Calculated properties

Task: estimate the GGA-PBEsol result for the (1 1 0) face of monoclinic trivanadium tetrasulfide (C2/m) (slab thickness = 12.2 Å) (remark: not the ground state).
Answer: work function 4.86 eV

Task: estimate the GGA-PBEsol result for a neutral tantalum vacancy (site 1 of 2) in tetragonal Ta<sub>2</sub>MoAlN<sub>2</sub> (tantalum molybdenum aluminum nitride) (P4/nmm) (48 atoms/cell).
Answer: average DOS within approximately ±0.4 eV of the Fermi level 0.328 states/eV per atom